DFT results

- β-Si3N4 (P63/m, No. 176), rhodium in an interstitial position (Rh_i), net spin 2 μB at charge +1 and 1 μB at charge 0: r2SCAN (remark: such values missed their lab check) energy released on relaxing charge state +1 from the equilibrium geometry of charge state 0 to its own 1.12 eV, Huang–Rhys S of the final charge state +1 after a vertical transition at the geometry of charge state 0 41, effective phonon energy ħΩ in charge state +1, along the +1/0 configuration coordinate 23 meV, energy released on relaxing charge state 0 from the equilibrium geometry of charge state +1 to its own 0.81 eV, Huang–Rhys S of the final charge state 0 after a vertical transition at the geometry of charge state +1 31, effective phonon energy ħΩ in charge state 0, along the +1/0 configuration coordinate 20 meV